- Mo4Cr3 in Cmmm, Pb substituting for Mo (14-fold site), 1 in 16: HSE substitutional energy 1.80 eV
- AgNCO in R-3, substitutional As on the N site (AsN), 1 in 12: SCAN+rVV10 (remark: doubtful: it includes the strain energy of another functional's geometry) substitutional energy 1.89 eV
- HgSbP in P3m1, substitutional S on the P site (SP), 1 in 24: r²SCAN substitutional energy -0.20 eV
- MoAl4 in Cm, substitutional Ga on the Al site (GaAl) (site 6 of 7), 1 in 24: DFT-LDA (remark: doubtful: it includes the strain energy of another functional's geometry) substitutional energy 0.01 eV